Calculated properties

PtSb(10-10)/NaH(100), lattice match 2
functional: r²SCAN+rVV10 with HSE06 band edges
remark: this method failed a lab check: a barrier's change between two metals on one substrate
n-type SBH: 3.38 eV
p-type SBH: 1.51 eV

film of IrO2(100) on Lu2SiO5(20-1)
functional: r²SCAN+rVV10
remark: this method failed a lab check: work of separation
work per unit area to separate the interface into two free surfaces: 1.85 J m-2

Ta2C(0001)/4H SiC(0001)A
functional: r²SCAN+rVV10 with HSE06 band edges
remark: this method failed a lab check: a barrier's change between two metals on one substrate
n-type SBH: 1.76 eV
p-type SBH: 1.39 eV

PtTeSe/HfSe2 van der Waals heterostructure
functional: HSE06 with r²SCAN's spin-orbit shift
theoretical bandgap of HfSe2: 1.13 eV
theoretical bandgap of PtTeSe: 1.13 eV

Si(100)/Ca3WO6(010) junction, lattice match 3
functional: r²SCAN+rVV10 with HSE06 band edges
ΔE_v (Si relative to Ca3WO6): 4.07 eV
ΔE_c (Si relative to Ca3WO6): 0.564 eV

c-BN(110)/SrNb2O6(010) junction
functional: r²SCAN+rVV10 with HSE06 band edges
ΔE_v (BN relative to SrNb2O6): 1.62 eV
ΔE_c (BN relative to SrNb2O6): 2.90 eV

amorphous Al0.7Ti0.3O1.65/GaN insulator-semiconductor interface
functional: dielectric-dependent PBE0
remark: a learned potential made the glass
theoretical insulator band gap: 6.06 eV

MgMoN2(0001)/ZnP2(001) junction
functional: r²SCAN+rVV10 with HSE06 band edges
ΔE_v (MgMoN2 relative to ZnP2): 1.73 eV
ΔE_c (MgMoN2 relative to ZnP2): 0.886 eV

HfRu2PdIn2 [P4/mmm], partner: GaN(10-10), face: (1 0 1)
functional: r²SCAN with HSE06's edges
n-type Schottky barrier height on GaN(10−10) (r2SCAN with HSE06 band edges): 1.30 eV
hole Schottky barrier at the interface with GaN(10−10) from r2SCAN using HSE06 band edges: 1.90 eV

BeO(0001)A/Si2N2O(100) junction, lattice match 4
functional: r²SCAN+rVV10 with HSE06 band edges
ΔE_v (BeO relative to Si2N2O): -3.84 eV
ΔE_c (BeO relative to Si2N2O): -0.894 eV

film of B4C(010) on CuPN2(101)
functional: r²SCAN+rVV10
work per unit area to separate the interface into two free surfaces: 3.66 J m-2
d_min (film–substrate): 1.43 angstrom
interfacial dipole: -0.249 eV

interface of CaSnO3 with AgNbO3 grown on Y0.5Bi0.5ScO3(001)
functional: a dielectric-dependent hybrid + spin-orbit coupling
ΔE_v (CaSnO3 relative to AgNbO3): -1.50 eV
theoretical bandgap of CaSnO3: 4.85 eV
theoretical bandgap of AgNbO3: 2.25 eV

monolayer PtTe2 on VN(100)
functional: r²SCAN+rVV10 with HSE06 band edges
remark: this method failed a lab check: a barrier's change between two contacts, against spectra
n-type SBH: 0.518 eV
p-type SBH: 0.134 eV

interface of LaInO3 with SrZr0.75Ti0.25O3 grown on LaInO3(001)
functional: a dielectric-dependent hybrid + spin-orbit coupling
remark: this method failed a lab check: barrier for electrons
ΔE_c (SrZr0.75Ti0.25O3 relative to LaInO3): -0.557 eV

LaS(100)/cubic ZnS(110)
functional: r²SCAN+rVV10 with HSE06 band edges
remark: this method failed a lab check: a barrier's change between two metals on one substrate
n-type SBH: 0.637 eV
p-type SBH: 2.77 eV

Se(10-10)/As2O5(101) junction
functional: r²SCAN+rVV10 with HSE06 band edges
ΔE_v (Se relative to As2O5): 2.49 eV
ΔE_c (Se relative to As2O5): 0.278 eV

TaNi3(010)/BAs(100), lattice match 2
functional: r²SCAN+rVV10 with HSE06 band edges
remark: this method failed a lab check: a barrier's change between two metals on one substrate
n-type SBH: 1.26 eV
p-type SBH: 0.497 eV

Fm-3m SrF2(110) on Ama2 Sr2SnS4(010)
functional: r²SCAN+rVV10
work per unit area to separate the interface into two free surfaces: 0.734 J m-2
d_min (film–substrate): 2.38 angstrom
interfacial dipole: -0.547 eV

NaTa0.25Sb0.75O3/AgNbO3 on NdGaO3(001)
functional: a dielectric-dependent hybrid + spin-orbit coupling
ΔE_v (NaTa0.25Sb0.75O3 relative to AgNbO3): -1.74 eV
theoretical bandgap of NaTa0.25Sb0.75O3: 4.58 eV
theoretical bandgap of AgNbO3: 2.06 eV

film of Pt(111) on TiSi(110), lattice match 2
functional: r²SCAN+rVV10
work per unit area to separate the interface into two free surfaces: 4.35 J m-2
d_min (film–substrate): 2.27 angstrom
ΔΦ (Pt relative to TiSi): 1.72 eV

MgBr2(0001)/Ga2Te5(100) junction
functional: r²SCAN+rVV10 with HSE06 band edges
ΔE_v (MgBr2 relative to Ga2Te5): -2.13 eV
ΔE_c (MgBr2 relative to Ga2Te5): 1.84 eV

Os(0001) on Ti-ended Ti2SC(0001) (211 MAX structure)
functional: r²SCAN+rVV10
reversible work per unit area to separate the interface into two free surfaces: 5.58 J m-2
W_adh (upper limit 2 × metal surface energy): 5.58 J m-2
θ_c: 57.9 deg
vertical distance across the interface: 2.27 angstrom

Fm-3m ZrO2(111) on P-3m1 CaMg2Bi2(0001)
functional: r²SCAN+rVV10
work per unit area to separate the interface into two free surfaces: 0.755 J m-2
d_min (film–substrate): 2.00 angstrom
interfacial dipole: -0.440 eV

film of Zr2Se(010) on MgI2(0001)
functional: r²SCAN+rVV10
d_min (film–substrate): 3.13 angstrom